ZnMnIn4S8 (Cm); r2SCAN+rVV10; mean Zn Bader volume 13.4 Å^3; mean Mn Bader volume 11.7 Å^3; mean In Bader volume 17.7 Å^3; mean S Bader volume 28.4 Å^3
AlCa₂Mg (#123); r2SCAN; mean Ca Bader volume 16.5 Å^3; mean Mg Bader volume 32.6 Å^3; mean Al Bader volume 46.1 Å^3
AuMn₂Zr₃ (#123); r2SCAN; mean Zr Bader volume 17.0 Å^3; mean Mn Bader volume 20.0 Å^3; mean Au Bader volume 24.6 Å^3
CuLaP₂ (#42); r2SCAN; mean La Bader volume 20.6 Å^3; mean Cu Bader volume 12.1 Å^3; mean P Bader volume 21.9 Å^3
Ta6WRu3 (P21/m); r2SCAN; mean Ta Bader volume 14.7 Å^3; mean W Bader volume 18.7 Å^3; mean Ru Bader volume 18.7 Å^3
CuKSnTe₃ (#11); r2SCAN+rVV10; mean K Bader volume 22.4 Å^3; mean Cu Bader volume 15.1 Å^3; mean Sn Bader volume 20.7 Å^3; mean Te Bader volume 42.7 Å^3
Ta2NiB3 (Fmmm); r2SCAN; mean Ta Bader volume 11.8 Å^3; mean Ni Bader volume 11.6 Å^3; mean B Bader volume 8.7 Å^3
C₁₃H₁₆O₄ (#2); r2SCAN+rVV10; mean C Bader volume 9.3 Å^3; mean H Bader volume 6.1 Å^3; mean O Bader volume 14.8 Å^3
GeNb₂Se₆ (#12); r2SCAN+rVV10; mean Ge Bader volume 20.6 Å^3; mean Nb Bader volume 13.1 Å^3; mean Se Bader volume 26.7 Å^3
Al₄Zr₅ (#193); r2SCAN; mean Zr Bader volume 18.0 Å^3; mean Al Bader volume 22.2 Å^3
As₂CaK₂Zn (#72); r2SCAN+rVV10; mean K Bader volume 24.0 Å^3; mean Ca Bader volume 15.1 Å^3; mean Zn Bader volume 16.8 Å^3; mean As Bader volume 44.1 Å^3
RbCu2Sc3Te6 (C2/m); r2SCAN+rVV10; mean Rb Bader volume 31.6 Å^3; mean Cu Bader volume 15.0 Å^3; mean Sc Bader volume 11.6 Å^3; mean Te Bader volume 41.2 Å^3
Ti3Nb2 (I4/mmm); r2SCAN; mean Ti Bader volume 13.8 Å^3; mean Nb Bader volume 23.7 Å^3
Pd4PtBi2 (C2/m); r2SCAN; mean Pd Bader volume 17.8 Å^3; mean Pt Bader volume 18.9 Å^3; mean Bi Bader volume 20.9 Å^3
C12H21N2NaS (P-1); r2SCAN+rVV10; mean Na Bader volume 10.0 Å^3; mean C Bader volume 9.9 Å^3; mean N Bader volume 11.2 Å^3; mean H Bader volume 6.7 Å^3; mean S Bader volume 33.7 Å^3
La2Ag2In3 (C2/m); r2SCAN; mean La Bader volume 25.3 Å^3; mean Ag Bader volume 25.1 Å^3; mean In Bader volume 26.4 Å^3